First-principles data

With r2SCAN, we obtain for dhcp La in P63/mmc (r2SCAN structure) (remark: the structure isn't fully relaxed; the lattice has imaginary phonons at 295 K in one or more functionals) a ballistic conductance per area (across the (0001) plane) of 0.628 ×10¹⁵ S/m², a ballistic conductance per area (across the (10-10) plane) of 0.567 ×10¹⁵ S/m², a ballistic conductance per area (across the (11-20) plane) of 0.569 ×10¹⁵ S/m² and a ballistic conductance per area (across the (10-11) plane) of 0.579 ×10¹⁵ S/m².
With r²SCAN+rVV10//rev-vdW-DF2, we obtain for the reaction Mo((CH3)3CN)2(N(CH3)2)2* → Mo((CH3)3CN)2(CH3NCH2)(N(CH3)2)* + H* on Mo(110) precovered with 9.1 H per nm² (1.75 nm² surface supercell) (remark: the same calculation in rev-vdW-DF2 missed its lab check on clean surfaces' barriers) an activation barrier from the adsorbed reactant of 0.43 eV, an energy of the transition state relative to the gas-phase reactant of -4.37 eV and an energy of the transition state less that on the clean surface, both relative to the gas of 0.45 eV.
Calculations on the $\mathrm{Ta_{i}}$ defect in 2H-WSe$_2$ with HSE06 (remark: a lower state may be missing; spin-orbit coupling matters here, and is left out; less sure for a partly filled d or f shell; a charge may not be stable; this method missed its lab check) yield a transition level above valence band (0/-2) of 1.38 eV and a transition level below conduction band (0/-2) of 0.13 eV.
With r²SCAN+rVV10//rev-vdW-DF2, we obtain for Ti(HN(CH3)2)(N(CH3)2)2(NH2)Cp adsorbed on N/Ti-terminated TiN(100) (remark: the same calculation in rev-vdW-DF2 missed its lab check) a formation energy (against Ti(s), CH4(g), NH3(g) and H2(g)) of 8.31 eV.